Simulation summary

Calculations on O-site N in amorphous In-Zn mixed oxide ([In]:[Zn] = 1:2) with HSE06 (relaxed in HSE06) (remark: a learned potential made the glass; not checked against measurements, and a related check on crystals missed) yield a spread (standard deviation) of the effective U across sites of 0.57 eV.